First-principles data

Task: estimate the r2SCAN+rVV10 result for Cs2SnSb2S6 (P-3, No. 147).
Answer: bulk modulus B_0 31 GPa

Q: What does GGA-PBE give for Mg4Pd (P4/nbm, No. 125)?
A: The bulk modulus B_0 is 41 GPa.

Q: What does r2SCAN+rVV10 give for Cs2MgRu(CN)6 (Fm-3m)?
A: The bulk modulus B_0 is 58 GPa.

Q: What does r²SCAN give for BaAl2As2O7 (R32, No. 155)?
A: The bulk modulus B_0 is 69 GPa.

Task: estimate the r²SCAN result for PdCuPb (Cmcm, No. 63).
Answer: bulk modulus B_0 102 GPa

Q: What does r²SCAN give for TaPdSi (Pnma, No. 62)?
A: The bulk modulus B_0 is 220 GPa.

Task: estimate the r²SCAN result for YAuCd (P-62m).
Answer: bulk modulus B_0 88 GPa

Task: estimate the GGA-PBE result for Zr2FeNiGa2 (Pmn21, No. 31).
Answer: bulk modulus B_0 139 GPa

Q: What does r²SCAN give for MgTiNi2 (Fm-3m, No. 225)?
A: The bulk modulus B_0 is 140 GPa.

Q: What does r²SCAN give for yttrium niobate (P2/c, No. 13)?
A: The bulk modulus B_0 is 162 GPa.

Task: estimate the r²SCAN result for ReOs8Ir (R3m, No. 160).
Answer: bulk modulus B_0 421 GPa

Task: estimate the r²SCAN result for SrEuCu4O4 (I-4m2).
Answer: bulk modulus B_0 85 GPa

Q: What does r2SCAN+rVV10 give for AgBiS2 (R-3m)?
A: The bulk modulus B_0 is 73 GPa.

Task: estimate the r2SCAN+rVV10 result for Cs2TlInTe4 (I-42m, No. 121).
Answer: bulk modulus B_0 19 GPa

Q: What does r²SCAN give for VGa (I41/amd, No. 141)?
A: The bulk modulus B_0 is 161 GPa.

Q: What does r2SCAN+rVV10 give for K3ErV2O8 (P-3m1)?
A: The bulk modulus B_0 is 54 GPa.